DFT results

Compound  Space group  Functional  Result
Li2BaTiSe4  I-42m  r2SCAN+rVV10 shifted to the HSE06 gap  refractive index for 589 nm light polarised normal to the c axis 2.59; refractive index along the c axis at 589 nm 2.62
Co2Al2Ge  P-3m1  DFT (r2SCAN)  Co-site V_zz -1.76 ×10²¹ V/m²; η_Q(Co) 0.00; absolute value of eQV_zz/h at the cobalt nucleus 17.9 MHz; highest NQR transition frequency for Co 3.83 MHz; Al-site V_zz -2.40 ×10²¹ V/m²; η_Q(Al) 0.00
CsAgBr2  P4/nmm  r2SCAN+rVV10  mean Bader charge on cesium atoms 0.85 e; mean Bader charge on silver atoms 0.45 e; mean Bader charge on bromine atoms -0.65 e
Zr3AsTe3  P21/m  r2SCAN+rVV10  DOS at the Fermi level (SOC included) 0.46 per eV per atom
WCoNi2  I-4m2  DFT (r2SCAN)  per-atom electron population of the occupied W(5d) states 5.1; occupied W 5d band centre relative to E_F -3.54 eV; per-atom electron population of the occupied Co(3d) states 7.8; occupied Co 3d band centre relative to E_F -2.26 eV; per-atom electron population of the occupied Ni(3d) states 8.8; occupied Ni 3d band centre relative to E_F -2.39 eV
Ca2Pd3Zn  R-3m  DFT (r2SCAN)  per-atom electron population of the occupied Pd(4d) states 9.6; occupied Pd 4d band centre relative to E_F -3.04 eV; per-atom electron population of the occupied Zn(3d) states 10; occupied Zn 3d band centre relative to E_F -7.33 eV
C8H7Br2NO  P21/c  r2SCAN+rVV10  O-site V_zz -17.1 ×10²¹ V/m²; η_Q(O) 0.09; absolute value of eQV_zz/h at the oxygen nucleus 10.6 MHz; highest NQR transition frequency for O 3.16 MHz; N-site V_zz -6.87 ×10²¹ V/m²; η_Q(N) 0.46
CoNi2Ir  P2/m  DFT (r2SCAN)  R(450 nm) 67 %; R(550 nm) 66 %; R(633 nm) 69 %; R(650 nm) 69 %